Calculated properties

gas-phase dissociative electron attachment e⁻ + Ge(MeCp)2 → Ge(MeCp)⁻ (rearranged) + MeCp | r2SCAN-D4//ωB97X-D3(BJ) (remark: not checked against measurements) | thermodynamic threshold (T = 0 K) 1.83 eV
the gas-phase dissociative electron attachment e⁻ + Hf(OMe)4(PMe3) → Hf(OMe)3(PMe3)⁻ (as loosely held pieces) + OCH3 | B2GP-PLYP-D3(BJ)//ωB97X-D3(BJ) (remark: not checked against measurements) | thermodynamic threshold (T = 0 K) 5.11 eV
dissociative electron attachment to gas-phase Cr(CO)4(N2) producing Cr(CO)3(N2)⁻ and CO | B2GP-PLYP-D3(BJ)//ωB97X-D3(BJ) (remark: not checked against measurements; the double hybrid and the other functionals disagree; spin-contaminated) | thermodynamic threshold (T = 0 K) 1.31 eV
gas-phase dissociative electron attachment e⁻ + CoCp(PMe3) → CoCp⁻ + PMe3 | B2GP-PLYP-D3(BJ)//ωB97X-D3(BJ) (remark: not checked against measurements; a structure keeps a stray imaginary mode) | thermodynamic threshold (T = 0 K) 1.37 eV
gas-phase ion-pair formation e⁻ + HfCl(NMe2) → HfCl⁻ + NMe2⁺ (rearranged) + e⁻ | ωB97M-V//ωB97X-D3(BJ) (remark: not checked against measurements; the spin-orbit correction may lower a closed shell slightly too much) | thermodynamic threshold (T = 0 K) 9.46 eV
gas-phase dissociative ionization e⁻ + InBr3(NCMe) → InBr3⁺ + MeCN + 2 e⁻, NCMe: acetonitrile | CCSD(T)//ωB97X-D3(BJ) (remark: not checked against measurements) | thermodynamic threshold (T = 0 K) 11.14 eV
the gas-phase ion-pair formation e⁻ + Ge(NMe2)3 → Ge(NMe2)2⁻ + NMe2⁺ (rearranged) + e⁻ | PBE0-D3(BJ)//ωB97X-D3(BJ) (remark: not checked against measurements) | thermodynamic threshold (T = 0 K) 6.83 eV
gas-phase dissociative ionization e⁻ + SeMe(NEt2) → SeMe⁺ + NEt2 + 2 e⁻ | B2GP-PLYP-D3(BJ)//ωB97X-D3(BJ) (remark: not checked against measurements) | thermodynamic threshold (T = 0 K) 10.80 eV
gas-phase dissociative ionization e⁻ + GeMe3(NiPr2) → GeMe2(NiPr2) + CH3⁺ + 2 e⁻ | B2GP-PLYP-D3(BJ)//ωB97X-D3(BJ) (remark: not checked against measurements) | thermodynamic threshold (T = 0 K) 12.99 eV
gas-phase DI process e⁻ + Mo(CO)3(PH3) → 2e⁻ + Mo(CO)3⁺ + PH3 | CCSD(T)//ωB97X-D3(BJ) (remark: not checked against measurements) | thermodynamic threshold (T = 0 K) 9.37 eV
the gas-phase dissociative electron attachment e⁻ + TiF3(NMe2) → TiF2(NMe2) + F⁻ | CCSD(T)//ωB97X-D3(BJ) (remark: not checked against measurements; some of this molecule's thresholds have a large triples correction) | thermodynamic threshold (T = 0 K) 2.60 eV
gas-phase dissociative ionization e⁻ + Fe(CO)4(PMe3) → Fe(CO)4 + PMe3⁺ + 2 e⁻ | r2SCAN-D4//ωB97X-D3(BJ) (remark: not checked against measurements; the double hybrid and the other functionals disagree; a ground state's spin is unsure) | thermodynamic threshold (T = 0 K) 9.87 eV
gas-phase dissociative electron attachment e⁻ + ScH(tBu)2 → ScH(tBu) + tBu⁻ | r2SCAN-D4//ωB97X-D3(BJ) (remark: not checked against measurements) | thermodynamic threshold (T = 0 K) 2.66 eV
gas-phase dissociative electron attachment e⁻ + GeEt4 → GeEt3⁻ + C2H5 | CCSD(T)//ωB97X-D3(BJ) (remark: not checked against measurements) | thermodynamic threshold (T = 0 K) 1.99 eV
dissociative attachment process e + MgH(NiPr2) → H⁻ + Mg(NiPr2) in the gas phase | B2GP-PLYP-D3(BJ)//ωB97X-D3(BJ) (remark: not checked against measurements) | thermodynamic threshold (T = 0 K) 2.43 eV
gas-phase ion-pair formation e⁻ + PMe2(OtBu) → PMe2⁻ + OtBu⁺ (rearranged) + e⁻ | CCSD(T)//ωB97X-D3(BJ) (remark: not checked against measurements) | thermodynamic threshold (T = 0 K) 9.03 eV
dissociative attachment process e + MoF5(SH) → F⁻ + MoF4(SH) in the gas phase | CCSD(T)//ωB97X-D3(BJ) (remark: not checked against measurements; some of this molecule's thresholds have a large triples correction) | thermodynamic threshold (T = 0 K) -0.30 eV
gas-phase dissociative electron attachment e⁻ + Pt(CO)3(CNMe) → Pt(CO)2(CNMe)⁻ + CO, CNMe: methyl isocyanide | B2GP-PLYP-D3(BJ)//ωB97X-D3(BJ) (remark: not checked against measurements) | thermodynamic threshold (T = 0 K) -0.09 eV
gas-phase dissociative electron attachment e⁻ + P(NEt2)2(OH) → P(NEt2)(OH)⁻ + NEt2 | B2GP-PLYP-D3(BJ)//ωB97X-D3(BJ) (remark: not checked against measurements) | thermodynamic threshold (T = 0 K) 2.53 eV
the gas-phase ion-pair formation e⁻ + ZrCl4(C2H4) → ZrCl4⁻ + C2H4⁺ + e⁻ | CCSD(T)//ωB97X-D3(BJ) (remark: not checked against measurements) | thermodynamic threshold (T = 0 K) 9.08 eV
the gas-phase dissociative electron attachment e⁻ + Hf(OMe)4 → Hf(OMe)3 + OCH3⁻ | CCSD(T)//ωB97X-D3(BJ) (remark: not checked against measurements) | thermodynamic threshold (T = 0 K) 3.62 eV
gas-phase ion-pair formation e⁻ + La(vinyl)3 → La(vinyl)2⁺ + C2H3⁻ + e⁻ | r2SCAN-D4//ωB97X-D3(BJ) (remark: not checked against measurements) | thermodynamic threshold (T = 0 K) 7.43 eV
gas-phase ion-pair formation e⁻ + Y(NH2)(OEt)2 → Y(OEt)2⁺ + NH2⁻ + e⁻ | CCSD(T)//ωB97X-D3(BJ) (remark: not checked against measurements) | thermodynamic threshold (T = 0 K) 8.74 eV
gas-phase dissociative ionization e⁻ + WCl4(OiPr)2 → WCl4(OiPr) + OiPr⁺ (rearranged) + 2 e⁻ | ωB97M-V//ωB97X-D3(BJ) (remark: not checked against measurements) | thermodynamic threshold (T = 0 K) 8.36 eV
gas-phase dissociative electron attachment e⁻ + AcOtBu → tBu + OAc⁻, parent molecule: tert-butyl acetate | CCSD(T)//ωB97X-D3(BJ) (remark: not checked against measurements) | thermodynamic threshold (T = 0 K) 0.59 eV
gas-phase dissociative electron attachment e⁻ + WO2(OMe)2 → WO2(OMe)⁻ + OCH3 | CCSD(T)//ωB97X-D3(BJ) (remark: not checked against measurements) | thermodynamic threshold (T = 0 K) 2.54 eV
gas-phase dissociative ionization e⁻ + Ti(GeH3)(NMe2)3 → Ti(GeH3)(NMe2)2 + NMe2⁺ (rearranged) + 2 e⁻ | B2GP-PLYP-D3(BJ)//ωB97X-D3(BJ) (remark: not checked against measurements) | thermodynamic threshold (T = 0 K) 9.63 eV
gas-phase dissociative electron attachment e⁻ + W(CO)5(SMe2) → W(CO)5⁻ + Me2S | r2SCAN-D4//ωB97X-D3(BJ) (remark: not checked against measurements) | thermodynamic threshold (T = 0 K) -0.76 eV
gas-phase dissociative electron attachment e⁻ + LaCp2(SiH3) → LaCp(SiH3) + Cp⁻ | r2SCAN-D4//ωB97X-D3(BJ) (remark: not checked against measurements) | thermodynamic threshold (T = 0 K) 2.48 eV
gas-phase reaction TeH(hmds) + e⁻ → TeH + hmds⁻, hmds: bis(trimethylsilyl)amido | r2SCAN-D4//ωB97X-D3(BJ) (remark: not checked against measurements) | thermodynamic threshold (T = 0 K) -0.39 eV
gas-phase ion-pair formation e⁻ + SbMe2(tBu) → SbMe(tBu)⁺ + CH3⁻ + e⁻ | r2SCAN-D4//ωB97X-D3(BJ) (remark: not checked against measurements) | thermodynamic threshold (T = 0 K) 9.63 eV
gas-phase dissociative electron attachment e⁻ + YCl2(OiPr) → YCl(OiPr) + Cl⁻ | CCSD(T)//ωB97X-D3(BJ) (remark: not checked against measurements) | thermodynamic threshold (T = 0 K) 1.77 eV